| Crystal | Symmetry | System | Theory | Result |
|---|---|---|---|---|
| rhombohedral Co5 Pd3 | #160 | - | DFT-PBEsol | mean density of states in a window of roughly ±0.4 eV centred on EF 1.120 states/eV per atom; spin polarization near the Fermi level -62.72 %; maximum spin magnetic moment on a single atom 1.944 Bohr magnetons |
| Ca2Ag3AlSn4 | C222 | Pb substituting for Sn (site 3 of 3), 1 in 12 | DFT-r2SCAN | mean density of states in a window of roughly ±0.4 eV centred on EF 0.209 states/eV per atom |